Computed values

At the MACE-MPA-0+D3(BJ) (machine-learned potential) level, SrCaSc4O8 (F-43m, No. 216) shows a bulk modulus of 132 GPa.
According to PBEsol, TaRh (P4/mmm, No. 123) has a bulk modulus of 262 GPa.
At the rVV10 level, HfSnS4 (C2/m, No. 12) shows a bulk modulus of 37 GPa.
According to r²SCAN, Ca2AuSb (Fm-3m, No. 225) has a bulk modulus of 49 GPa.
According to EAM (force field), Ta10MoW (P-1) has a bulk modulus of 204 GPa.
At the PBEsol level, Mg4ZnCd3Al4 (P-43m) shows a bulk modulus of 53 GPa.
At the PBEsol level, Rb2AuH (R-3m, No. 166) shows a bulk modulus of 11 GPa.
At the HSE06 level, Ag5Sn (R32) shows a bulk modulus of 82 GPa.
At the PBEsol level, PtS2 (Fd-3m) shows a bulk modulus of 54 GPa.
According to PET-OMAD-S (machine-learned potential), BaCaMo2O8 (I-4) has a bulk modulus of 68 GPa.
At the vdW-DF level, NaGeP (R3m, No. 160) shows a bulk modulus of 35 GPa.
At the HSE06 level, CdSnZn2Te4 (C2/m, No. 12) shows a bulk modulus of 54 GPa.